Calculated properties

| Crystal | Symmetry | System | Theory | Remark | Result |
|---|---|---|---|---|---|
| monoclinic ordered In0.125Ga0.875P0.625As0.375 | Cm | Ge on the Ga site (site 6 of 7), doped with 14.3% germanium | HSE06 | - | calculated widest gap near the Fermi level 0.402 eV; calculated gap between filled and empty levels 0.000 eV |
| monoclinic ZrS2I2 | C2/m | two-dimensional (2D) nanosheet, thickness of 4 layers | HISS+SOC | - | calculated smallest direct gap 2.548 eV |
| orthorhombic Ag4Zn2Al | Cmmm | - | LDA | doubtful | density of states within about 0.4 eV of the Fermi level 0.273 states/eV per atom |
| delta-Al3Ni2 | P-3m1 | Mo substituting for Ni, 1 in 12 | AM05 | doubtful: it includes the strain energy of another functional's geometry | substitution energy 3.09 eV |
| ilmenite nickel titanate | - | P on the O site, 1/24 substitution | r2SCAN+rVV10 | not the ground state | net spin moment of the cell 15 μB; largest spin moment on one atom 1.664 μB |
| hexagonal Sc3GaO | P63/mmc | neutral missing Ga atom, supercell size: 30 atoms | PBEsol | - | density of states within about 0.4 eV of the Fermi level 0.951 states/eV per atom |
| MgZn3Te4 | P3m1 | (11-20) surface, 10.8 Å film | GAM | - | ionization energy 5.31 eV |
| hexagonal tantalum nitride (TaN) | P-62m | Ga on the Ta site (6-fold site), 1/18 substitution | r2SCAN | - | lattice constant a 5.198 Å; lattice constant c 2.904 Å; mean distance from the doped site to its 6 nearest neighbours 2.158 Å; change in volume per atom -0.274 % |
| VNbO4 | Cmm2 | (100) surface, 13.1 Å film | GAM | doubtful: it includes the strain energy of another functional's geometry | surface energy 0.62 J/m2 |
| orthorhombic Pd6In2SnSb | Pmm2 | - | MACE-MPA-0 (machine-learned potential) | - | volume 19.6 Å³/atom |
| monoclinic PVS4 | C2/m | two-dimensional (2D) nanosheet, thickness 1 layer | SevenNet-0 (machine-learned potential) | doubtful: it includes the strain energy of another functional's geometry | formation energy -0.49 eV/atom |
| tetragonal CuHf2Bi3 | P-4m2 | Zn on the Cu site, 1/4 substitution | r2SCAN | - | density of states within about 0.4 eV of the Fermi level 0.520 states/eV per atom |
| tetragonal BeAl2SiN4 | I-42m | Zn on the Al site, 1/16 substitution | TASK | - | net spin moment of the cell 0.994 μB; largest spin moment on one atom 0.123 μB |
| tetragonal Ti3NbRu4 | P4/mmm | (110) surface, film thickness 8.7 Å | PBEsol | - | calculated band gap 0.00 eV |
| rhombohedral Cd2Zn5S5Se2 | R3m | - | PBEsol | - | formation energy -0.71 eV/atom |
| monoclinic Au5Cu7 | C2/m | neutral O at an interstitial site, supercell size: 36 atoms | HSE06 | - | density of states within about 0.4 eV of the Fermi level 0.207 states/eV per atom |
| Hf4PdCu | Cmmm | Zn substituting for Cu, 1 in 6 | HSE06 | doubtful: it includes the strain energy of another functional's geometry | substitution energy -0.23 eV |
| La6AlSb2 | - | (10-10) thin film, thickness ≈ 7 Å, indices referred to the ordered cell | BLYP | - | density of states within about 0.2 eV of the Fermi level 1.525 states/eV per atom |
| monoclinic ordered Cd0.75Hg0.25Se0.5Te0.5 | Pm | Cl on the Se site (next to 3 Cd and 1 Hg), 1/8 substitution | PBEsol+D3(BJ) | doubtful: it includes the strain energy of another functional's geometry | substitution energy 0.13 eV |
| trigonal ordered Zr0.25Ti0.75Sb0.5P0.5 | P3m1 | neutral missing Ti atom (site 2 of 3), supercell size: 32 atoms | MS-PBEl | - | density of states within about 0.4 eV of the Fermi level 0.522 states/eV per atom |
| MgB2 | - | (10-11) film, about 11 Å thick | LDA | - | work function 3.78 eV |
| L12 TiIr3 | Pm-3m | V substituting for Ir, 1 in 24 | vdW-DF2 | - | density of states within about 0.4 eV of the Fermi level 0.763 states/eV per atom |
| CsCdN3O6 | R3 | neutral H interstitial, 33-atom cell | optB88-vdW | - | calculated gap between filled and empty levels 0.515 eV |
| monoclinic NiCu3Al2 | C2/m | - | PET-OMat-S (machine-learned potential) | - | volume 12.7 Å³/atom |
| trigonal Ni3CuAl6 | P3m1 | - | r2SCAN | - | lattice constant a 4.031 Å; lattice constant c 9.769 Å |
| Ti2Ta | P6/mmm | (10-11) surface, 9.1 Å film | r2SCAN | doubtful: the cells may differ in a second way, such as a distortion that only some of them made, so their differences needn't come from the stated change | density of states within about 0.2 eV of the Fermi level 1.670 states/eV per atom |
| rhombohedral SbAt3 | R-3 | - | rVV10 | - | mean electron effective mass 0.29 m_e |
| orthorhombic Ag2AsS3 | Imm2 | - | LDA | doubtful: it includes the strain energy of another functional's geometry | formation energy -0.13 eV/atom |
| trigonal Ti3CrAl2C2 | P3m1 | vanadium on the Ti site (site 3 of 3), 1/12 substitution | r2SCAN | - | lattice constant a 2.987 Å; lattice constant c 13.35 Å; mean distance from the doped site to its 3 nearest neighbours 2.020 Å; change in volume per atom -1.038 % |
| orthorhombic tantalum pentoxide (Ta2O5) | Cmmm | Ru on the Ta site, 1/8 substitution | HSE06 | - | substitution energy 8.09 eV |
| tetragonal ordered Mg0.2Cd0.8S0.6Te0.4 | I-4m2 | - | r2SCAN | - | mean electron effective mass 0.16 m_e |
| tetragonal SrCu2Si2 | I4/mmm | - | r2SCAN+D3(BJ)-ATM+SOC | - | density of states within about 0.4 eV of the Fermi level 0.316 states/eV per atom |